Calculated properties

At the r²SCAN+rVV10 level, PbHgIn2I4 (space group No. 12) shows a calculated VBM–CBM gap of 1.25 eV.
According to r²SCAN, BaPdZn2 (space group No. 160) has a Bader partial charge averaged over Ba sites of 1.19 e, a Bader partial charge averaged over Pd sites of -1.01 e and a Bader partial charge averaged over Zn sites of -0.09 e.
At the r²SCAN level, Sc3RuB7 (space group Cmcm) shows a mean imaginary dielectric constant ε₂ due to interband transitions at wavelengths of 800 to 2500 nm of 24.
According to r²SCAN, LaNiPtGa2 (space group No. 129) has a volume-normalized absorption cross section of a small nanosphere in water (400–700 nm) of 20 μm²/μm³ and a volume-normalized absorption cross section of a small nanosphere in water (700–1350 nm) of 5.8 μm²/μm³.